Task: estimate the optB88-vdW//rev-vdW-DF2 result for SiN adsorbed on the Ru (0001) facet (remark: the same calculation in rev-vdW-DF2 missed its lab check).
Answer: reaction energy to form it from the gases NH₃, SiH₄ and H₂ -0.99 eV

Q: What does rev-vdW-DF2 give for CCHC(C)O adsorbed on Mo(110) (remark: this method missed its lab check)?
A: The reaction energy to form it from the gases CH₄, H₂O and H₂ is 3.60 eV.

Q: What does HSE06 (relaxed in HSE06) give for substitutional F at the O site in low-density amorphous InGaZnO₄ (ρ = 5.53 g/cm³) (nearest neighbors of the original O atom: Ga (1.83 Å), Zn (1.98 Å), In (2.16 Å), Zn (2.49 Å), EF = EC, vs. ½F₂ and ½O₂) (remark: a learned potential made the glass; not checked against measurements; one site in one model)?
A: The energy of formation for charge state +1 is -0.50 eV.